DFT results

Task: estimate the PBE0-D3(BJ)//ωB97X-D3(BJ) result for the gas-phase dissociative ionization e⁻ + TiCl(OH) → Ti(OH)⁺ + Cl + 2 e⁻ (remark: not checked against measurements; an electronic state is unsure).
Answer: thermochemical threshold energy at 0 K 11.55 eV

Task: estimate the HSE06 result for the vacancy–silicon complex (V_Ga–Si_Ga) in beta-Ga₂O₃ (charge -1, spin 1/2, on the Ga site with 4 O at a mean 1.84 Å and the Ga site with 4 O at a mean 1.84 Å, about Cs symmetry, nucleus: Ga with 6 O at 1.91 to 2.05 Å, 2.05 Å from the atom with the most spin, mean of 2 alike) (remark: this charge is never the stable one; the isotropic part lacks core polarization).
Answer: principal ⁶⁹Ga hyperfine value (smallest in size) -81.2 MHz, principal ⁶⁹Ga hyperfine value (middle in size) -84.8 MHz and principal ⁶⁹Ga hyperfine value (largest in size) -85.4 MHz

Task: estimate the r2SCAN result for Ta migration by the vacancy mechanism in Mo2N (space group I41/amd) (on Mo's site, paired with a vacancy of Mo) (remark: not checked against measurements; the host's order may not be its lowest; the perfect host can distort, which makes this less sure; a lower path may be missing; activation energies built on it missed their lab check).
Answer: migration barrier (along [100]) 2.69 eV and top of the highest hop in which the guest moves (above the lowest guest-vacancy pair) 2.16 eV

Q: What does r2SCAN-D4//ωB97X-D3(BJ) give for gaseous CoOCl⁺ (quartet, cation of: chlorooxocobalt) (remark: the doublet is spin-contaminated, so the true gap may differ much; a ground state's spin is unsure)?
A: The electronic energy of the doublet relative to the quartet is 0.98 eV.

Task: estimate the transition-state theory on r2SCAN+rVV10 result for HfCl4 adsorbed on a full inhibitor layer of C6H6 (bound by C6H6 → C6H6*; 2.5 per nm²) on Ru(0001) (clean surface) (in-plane cell area 1.57 nm²) (remark: not checked against measurements; with estimated vibrations).
Answer: Arrhenius activation energy of molecular desorption (250 °C) 0.47 eV, log10 of the prefactor of molecular desorption in s⁻¹ (250 °C) 16.5, log10 of the rate constant of molecular desorption in s⁻¹ (150 °C) 10.9, log10 of the rate constant of molecular desorption in s⁻¹ (250 °C) 12.0 and log10 of the rate constant of molecular desorption in s⁻¹ (350 °C) 12.7

Task: estimate the optB88-vdW//r2SCAN+rVV10 result for the reaction MoCl5 → MoCl4* + Cl* at a full inhibitor layer of isopropanol (bound by iPrOH → C3H7O* + ½ H2; 3.9 per nm²), less one molecule per cell, on Mo(110) (clean surface) (in-plane cell area 1.54 nm²) (remark: not checked against measurements; other bonds change too; the inhibitors move aside, over an unknown barrier).
Answer: reaction energy (from the separated reactants to the adsorbed products) -6.13 eV

Q: What does r2SCAN+rVV10 give for the reaction GaMe3 → GaMe2* + Me* (GaMe3 = trimethylgallium) on amorphous Al₂O₃ with 7.2 OH per 100 Å² of surface (in-plane cell area 1.11 nm²) (remark: one patch of a glass that a learned potential made; other bonds change too; the slab has a lower form)?
A: The length of the new Ga-O bond in the product is 1.96 Å and the length of the new C-Al bond in the product is 2.00 Å.

Task: estimate the r2SCAN with HSE06 band edges result for nickel in an interstitial position in tetragonal perovskite BaO₃Ti (at the chemical-potential limit giving the lowest formation energy, Δμ(Ni) = 0 eV (elemental reference)) (remark: the perfect host is probably unstable at 0 K; not converged with the cell's size; a lower state may be missing; not checked against measurements).
Answer: formation energy with Fermi level at valence band top (charge +4) -3.59 eV

Task: estimate the optB88-vdW//rev-vdW-DF2 result for the reaction SiFI* → SiI* + F* on Si-terminated tetragonal WSi2(112) (remark: not checked against measurements).
Answer: reaction energy (each species adsorbed separately) -0.30 eV

Q: What does r2SCAN+rVV10 give for Al/Ta co-doped tetragonal Hf₀.₅Zr₀.₅O₂ (P42/nmc) with 6.25% Al and 6.25% Ta on the cation sites (no applied stress, one SQS realization with cell contents Hf₁₄Zr₁₄Al₂Ta₂O₆₄) (remark: the tetragonal cell is distorted, and is tetragonal only on average)?
A: The effective coordination number of Al is 4.0, the mean bond length of Al is 1.805 Å, the effective coordination number of Hf is 6.4, the mean bond length of Hf is 2.125 Å, the effective coordination number of Zr is 6.1 and the mean bond length of Zr is 2.122 Å.

Task: estimate the r2SCAN + T-matrix result for platinum on the gallium site in wurtzite GaN (uncharged, 3 unpaired e⁻) (remark: not checked against measurements; leaves out scattering by the defect's spin or reorientation).
Answer: resonant phonon-scattering frequency 2.1 THz

Q: What does PBEsol give for Ca and Ti co-doped wurtzite AlN (16.7% and 16.7% of cation sites, respectively) ((0001) film, +1% biaxial strain, one Al₃₂Ca₈Ti₈N₄₈ SQS) (remark: not checked against measurements)?
A: The static permittivity perpendicular to c (at fixed strain) is 11.02 and the static permittivity along c (at fixed strain) is 13.82.

Q: What does LC-ωPBE-D3(BJ)/SMD//B3LYP-D4 give for NH₄⁺-assisted Sn–O cleavage by aqueous HF₂⁻ in the Sn(OH)₃-OSn(OH)₃ model of SnO₂ (extra explicit H2O: 3, etchant: 1 mol/L, preassociated, pathway: metal binds incoming ligand first) (remark: this method missed its lab check; the change with temperature is unreliable; the metal has fewer neighbors than in many solids, so may react far more easily than its film; the metal may hold too few waters; ωB97M-V's barriers on metals are below measured ones; forms with a further bridge, which can be much lower, were left out)?
A: The log10 of the Eyring rate per bond in s⁻¹ (80 °C, 1 mol/L of preassociated etchant) is 4.7.

Q: What does r2SCAN+rVV10 give for O adsorbed on clean Cu(111), coverage 27.3 nm⁻² (0.66 nm² slab cell) (remark: a rebuilt layer, which a real surface needn't reach)?
A: The mean Bader charge before the modification (lifted surface Cu bonded to 2 O of the added atoms) is -0.01 e, the mean Bader charge after the modification (lifted surface Cu bonded to 2 O of the added atoms) is 0.64 e, the mean length of the intact back bonds to Cu before the modification (lifted surface Cu bonded to 2 O of the added atoms) is 2.514 Å and the mean length of the intact back bonds to Cu after the modification (lifted surface Cu bonded to 2 O of the added atoms) is 2.787 Å.

Q: What does r2SCAN + Landauer transport give for the Σ75 (7-51)[11-2] symmetric tilt grain boundary in CsCl-type RhAl (remark: this method missed its lab check on pure metals' clean boundaries)?
A: The specific resistance is 2.91 fΩ m², the mean electron reflection probability is 55.1 % and the Landauer conductance per area is 0.1896 ×10¹⁵ S/m².

Q: What does r2SCAN ΔSCF give for an O atom (bonded to 1 Si at 1.64 Å and 2 Ru at 2.17 to 2.24 Å; 1.7 Å into the amorphous SiO2 from the electrode's outer plane) in a stack of amorphous SiO2 between Ru(0001) electrodes with 1.1 more O per nm² (remark: atoms' shifts narrowly missed their lab check; one small model of the interface; the oxide's binding energies are probably too high)?
A: The core-level O 1s binding energy (from the Fermi level, calibrated to one measured line) is 530.48 eV.

Task: estimate the ωB97M-V//r2SCAN+rVV10 result for the reaction O-H* + O-HfCl3* → (O)2HfCl2* + HCl (later ligand exchange; following O-H* + HfCl4 → O-HfCl3* + HCl; the grafted Hf is bonded to one O and one OH of the surface) on amorphous SiO₂ with 4.1×10¹⁴ OH/cm² (in-plane supercell area 1.45 nm²) (remark: r2SCAN+rVV10 missed its lab check on barriers; a higher saddle may lie on the way; one patch of a glass that a learned potential made).
Answer: activation barrier 0.57 eV, reverse barrier (from the adsorbed products) 0.12 eV and overall barrier (largest rise from any state to a later one, desorption included) 0.84 eV

Task: estimate the detailed balance with unit sticking on r2SCAN+rVV10//rev-vdW-DF2 result for SiH₂F₂ on CsCl-structured RuSi(110), mixed Ru/Si termination (remark: the same calculation in rev-vdW-DF2 missed its lab check on binding energies; some starts fell apart, so it may be short-lived).
Answer: log10 of the desorption rate constant in s⁻¹ (200 °C) -3.0, log10 of the desorption rate constant in s⁻¹ (300 °C) 0.4 and log10 of the desorption rate constant in s⁻¹ (400 °C) 2.8

Q: What does RPBE on r2SCAN geometries give for a neutral tantalum monovacancy in NTa (space group P6̄2m) (remark: not checked against measurements)?
A: The formation energy (against bulk Ta) is 2.15 eV.

Q: What does r2SCAN + spin-orbit coupling give for sylvanite AgAuTe₄ (relaxed using the r2SCAN functional, b the shortest axis and c the longest) (remark: without dispersion, so weakly bound layers or chains may lie too far apart; its Fermi surface is small, so slight doping could change this greatly; it has a gap, or nearly one, in some functional, so may be no metal)?
A: The mean Fermi velocity is 3.05 ×10⁵ m/s.

Task: estimate the rev-vdW-DF2 result for CN adsorbed on PtSi(011) with Si termination (axes b < a < c) (slab cell with a surface area of 1.58 nm²) (remark: not checked against measurements; the surface itself rearranges; at best metastable in rev-vdW-DF2; a forced packing, past saturation; may be far too high, as forms that rebuild the surface were set aside).
Answer: mean formation energy per adsorbate (11.4 per nm², against CH4(g), NH3(g) and H2(g)) 3.29 eV

Q: What does r2SCAN+rVV10 give for a single Ru adatom on one layer of pseudomorphic Nb on W(110) (remark: the added element's arrangement is assumed)?
A: The distance to the nearest Nb atom (at its lowest site) is 2.41 Å, the height above the clean surface's outermost atom (at its lowest site) is 1.81 Å, the Bader charge (at its lowest site) is -0.92 e and the magnitude of its Hirshfeld spin moment (at its lowest site) is 0.00 μB.

Task: estimate the ωB97M-V//ωB97X-D3(BJ) result for the gas-phase DI process e⁻ + SiH(OH) → 2e⁻ + SiH⁺ + OH (remark: not checked against measurements).
Answer: thermochemical threshold energy at 0 K 12.90 eV

Q: What does transition-state theory on optB88-vdW//r2SCAN+rVV10 give for the reaction O-[C5H13O2Si]* + Hf(NEtMe)4 → O-Hf(NEtMe)3* + [C5H13O2Si]NEtMe* (Hf(NEtMe)4 = tetrakis(ethylmethylamido)hafnium) at a full inhibitor layer of trimethoxy(propyl)silane (bound by Si(nPr)(OMe)3 + H* → SiC5H13O2* + CH4O; 2.5 per nm²), less one molecule per cell, on amorphous HfO₂ with 6.7 OH per 100 Å² of surface (supercell area 1.19 nm², p_gas = 10 Pa) (remark: not checked against measurements; a by-product's leaving isn't counted; an unconfirmed saddle; crowded by its periodic images; one patch of a glass that a learned potential made; other bonds change too; the product can fall back, so it assumes a further step that takes 1 s; with estimated vibrations)?
A: The log10 of the net rate per site in s⁻¹, ignoring competing reactions (150 °C) is -13.5, the log10 of the net rate per site in s⁻¹, ignoring competing reactions (250 °C) is -14.5 and the log10 of the net rate per site in s⁻¹, ignoring competing reactions (350 °C) is -15.4.

Q: What does B2GP-PLYP-D3(BJ)//ωB97X-D3(BJ) give for gaseous OMCTS (name: octamethylcyclotetrasiloxane)?
A: The vertical ionization energy is 9.85 eV and the adiabatic ionization energy is 8.94 eV.

Q: What does HSE06-D3(BJ)//r2SCAN+rVV10 give for the reaction C4H9S* + H* → BuSH at a full inhibitor layer of butanethiol (bound by BuSH + OH* → C4H9S* + H2O; 5.2 per nm²) on amorphous InGaZnO4 with 6.9 OH per nm² (1.16 nm² cell) (remark: r2SCAN+rVV10 missed its lab check on layers' densities and losses; one patch of a glass that a learned potential made; the slab has a lower form)?
A: The activation barrier is 1.42 eV, the reaction energy (to the adsorbed products) is 1.24 eV, the reaction energy (to the separated products) is 2.21 eV and the desorption energy of the gaseous product is 0.97 eV.

Q: What does r2SCAN+rVV10 give for single Cu atom on freestanding 1T-ZrS₂ monolayer with one S vacancy in the top S layer (adatom binding site reached from the lower side)?
A: The Bader charge of Cu is 0.39 e, the shortest Cu-S distance is 2.17 Å and the shortest Cu-Zr distance is 2.88 Å.

Task: estimate the ωB97X-D3(BJ) result for the reactant complex of the gas-phase ligand exchange Cu(Me-amd) + SiH2Cl2 → CuCl + SiH2ClN(C(CH3)(NCH3))(CH3) (singlet; Me-amd: N,N'-dimethylacetamidinate).
Answer: entropy at 298 K and 1 bar relative to the separated reactants -160.0 J/(mol K), Cu-Si distance (additional bond between the two reactants) 2.28 Å, Cu-Si Mayer bond order (additional bond between the two reactants) 0.61, Cu-H distance (additional bond between the two reactants) 1.55 Å, Cu-H Mayer bond order (additional bond between the two reactants) 0.44 and total Hirshfeld charge on the first reactant's atoms 0.08 e

Task: estimate the PBEsol result for the band of the Al-N stretch of NH bonded to Al and Hf (mixed with the motion of the slab's own bonds; one mode per cell) at the reacting site after the step N-H* + Hf(NEtMe)4 → N-Hf(NEtMe)3* + HNEtMe on AlN(10-10), with one NH2 on each top Al and one H on each top N (0.9 nm² cell) (remark: the product may have lower forms).
Answer: harmonic wavenumber 775 cm-1

Task: estimate the r2SCAN+rVV10 result for polar orthorhombic (Pca21) Hf0.5Zr0.5O2 with La on 12.5% of the cation sites, Ce on 6.25% of the cation sites and compensating vacancies on 3.12% of the O sites (stress-free, one quasi-random Hf13Zr13La4Ce2O62 cell) (remark: not checked against measurements; the polar phase is strongly distorted).
Answer: lattice constant a 5.277 Å, lattice constant b 5.169 Å and lattice constant c 5.173 Å

Q: What does LAK + Boltzmann transport with a constant relaxation time give for Al₄CoLa (space group Pmma) (r2SCAN-relaxed structure, b < c < a) (remark: the same calculation in r2SCAN missed its lab check on Hall coefficients for a constant mean free path; a component's sign depends on the scattering that is assumed)?
A: The ordinary weak-field Hall coefficient at 295 K (negative if electron-like) (field along a) is 49.4 ×10⁻¹⁰ m³/C, the ordinary weak-field Hall coefficient at 295 K (negative if electron-like) (field along b) is 38.3 ×10⁻¹⁰ m³/C, the ordinary weak-field Hall coefficient at 295 K (negative if electron-like) (field along c) is 50.5 ×10⁻¹⁰ m³/C and the ordinary weak-field Hall coefficient at 295 K (negative if electron-like) (averaged over directions) is 46.1 ×10⁻¹⁰ m³/C.

Q: What does rev-vdW-DF2 on r2SCAN+rVV10 geometries give for one NO molecule in organosilicate glass (SiCOH) with 25% of its bridges as Si-CH₂-Si (Si₃₂C₁₆O₄₈H₃₂ model) (at the bottleneck of a single glass model, ring made of 10 Si, 3 C and 7 O, centered 1.62 Å from the nearest atom of the undeformed glass, closest gas–glass pair O–H at 2.10 Å) (remark: not checked against measurements; the glass is a bond-switching model; the search can miss sites where the gas takes an electron or reacts)?
A: The barrier to permeation (highest point of the easiest path through the glass, relative to the free gas) is 0.69 eV and the barrier to diffusion (highest point of the easiest path through the glass, relative to the lowest site) is 1.02 eV.